Computed values

crystal & symmetry & method & result & measured \\
\hline
Cs2TlCrCl6 & Fm-3m & GGA-PBE & crystal density 3.77 g/cm3; energy relative to the most stable decomposition products 8 meV atom⁻¹; cohesion energy 3.15 eV atom⁻¹ & - \\
Ra₇Ba₂Bi₂S₆ & Imm2 & r2SCAN+rVV10 & crystal density 5.82 g/cm3; energy relative to the most stable decomposition products 120 meV atom⁻¹; cohesion energy 4.18 eV atom⁻¹; DOS at E_F 0.04 per eV per atom & - \\
KDyO₂ & R-3m & HSE06 & crystal density 6.04 g/cm3; energy relative to the most stable decomposition products -137 meV atom⁻¹ & density 5.95 g/cm³ (α-NaFeO2 type, powder, directly measured, not X-ray density) \\
VAlB & Cmcm & r²SCAN & crystal density 4.54 g/cm3; energy relative to the most stable decomposition products 41 meV atom⁻¹; cohesion energy 5.40 eV atom⁻¹; DOS at E_F 0.52 per eV per atom & - \\
double perovskite Ca₂MnReO₆ & - & r2SCAN+U & crystal density 5.83 g/cm3; energy relative to the most stable decomposition products -34 meV atom⁻¹; DOS at E_F 0.06 per eV per atom & - \\
zirconium nitride iodide (ZrNI) & Pmmn & GGA-PBE & crystal density 4.68 g/cm3; energy relative to the most stable decomposition products -135 meV atom⁻¹; cohesion energy 5.69 eV atom⁻¹ & density 5.31 g/cm³ (FeOCl type, X-ray density, X-ray powder diffraction) \\
NdInTe₂ & R-3m & r2SCAN+rVV10 & crystal density 6.09 g/cm3; DOS at E_F 0.021 per eV per atom & - \\
Ba2CeNbO6 & C2/m & r²SCAN & crystal density 6.29 g/cm3; energy relative to the most stable decomposition products -29 meV atom⁻¹; cohesion energy 6.46 eV atom⁻¹; DOS at E_F 0.34 per eV per atom & - \\